First-principles data

Within HSE, the W–Ca complex (WHf–CaHf) in monoclinic hafnium dioxide (charge -2, spin 1, about C1 symmetry, nucleus: Hf with 7 O at 1.97 to 2.30 Å, 3.39 Å from the atom with the most spin) (remark: hardly checked against measurements for such a metal; the isotropic part lacks core polarization) is found to have an isotropic component of the ¹⁷⁷Hf hyperfine tensor of 4.11 MHz and a ¹⁷⁷Hf dipolar HFC A_dip (A∥ = A_iso + 2A_dip) of 0.47 MHz.
C on O's site next to Ti on Hf's site in HfZrO4 in Pc (polar orthorhombic phase, Hf and Zr in alternate (001) planes, charge -1, spin 1/2, on the O site with 2 Hf and 1 Zr at a mean 2.11 Å, about C1 symmetry, nucleus: Hf with 6 O at 2.04 to 2.27 Å and 1 C at 2.25 Å, 2.25 Å from the atom with the most spin) was studied in DD-PBE0 on HSE06 geometries (remark: hardly checked against measurements for such a metal; this charge is never the stable one; the isotropic part lacks core polarization), where its isotropic component of the ¹⁷⁷Hf hyperfine tensor equals -5.91 MHz and its ¹⁷⁷Hf dipolar HFC A_dip (A∥ = A_iso + 2A_dip) equals 0.81 MHz.